First-principles data

Within HSE06 on r2SCAN geometries, a Ga atom (bonded to 4 O; 2.92 Å from the defect) at interstitial H (charge -1; as H on metal; nearest metals In at 1.8 Å, In at 2.0 Å, Ga at 2.9 Å, In at 3.1 Å and In at 3.3 Å) in amorphous ternary oxide containing indium and gallium in a mole ratio of 3 to 1 (remark: such values missed their lab check; a learned potential made the glass; usually not the lowest form at this charge) is found to have a ⁷¹Ga quadrupolar coupling constant C_Q of 28.7 MHz.

Within r²SCAN, an O atom (bonded to 1 In and 2 Ga; 2.87 Å from the defect) at an O vacancy (charge 0; the missing O was bonded to 2 Ga and 1 Zn; nearest metals Ga at 1.3 Å, Ga at 1.5 Å, Zn at 3.1 Å, Ga at 3.9 Å and In at 3.9 Å) in amorphous InGaZnO4 of low density (5.24 g/cm³) (remark: not checked against measurements; a learned potential made the glass; with the core hole its sign may differ) is found to have a ΔEB(O 1s, initial state) with respect to the pristine-film O average of -0.18 eV and an initial-state ΔBE(O 1s) vs. the same atom without the defect of -0.13 eV.